compound  case  theory  remark  leading-edge position of the O K-edge XAS at σ_abs = 0.25 Mb [eV]  O K-edge XAS centroid (528–548 eV) [eV]  O K-edge XAS peak position (1st of 3 peaks) [eV]  O K-edge NEXAFS peak energy (2nd peak out of 3) [eV]  O K-edge photoabsorption peak location (no. 3 of 3) [eV]
a-InGaZnO₄ at a low density of 5.53 g/cm³  O atom (neighbours In at 2.04 Å (which has 5 O), In at 2.10 Å (5 O), In at 2.11 Å (6 O)), defect-free, quenched sample 2, 1 eV broadening, energy scale calibrated to ZnO's measured peak  r2SCAN with half a core hole  such values missed their lab check; a learned potential made the glass  531.43  538.36  533.4  535.9  540.3